crystal & symmetry & case & method & remark & ΔE$_{sub}$ [eV] \\
\hline
Al$_{2}$As$_{3}$Ga$_{3}$P$_{2}$ & C2 & Cd substitutional on Ga (next to 3 As and 1 P), 1 out of 9 & SevenNet-l3i5 (machine-learned potential) & - & 0.76 \\
La2MoO6 & I41/acd & Ru substituting for Mo, 1 in 4 & hybrid DFT (HSE06) & doubtful: it includes the strain energy of another functional's geometry & 5.71 \\
Au$_{4}$Mg$_{3}$Sn & Im$\bar{3}$m & Sb substitutional on Sn, 1 out of 4 & TM & doubtful: it includes the strain energy of another functional's geometry & 0.54 \\
Ruddlesden-Popper Ba$_{2}$O$_{4}$Zr & - & Sc substitutional on Ba, 1 out of 10 & DFT (r2SCAN) & - & 1.80 \\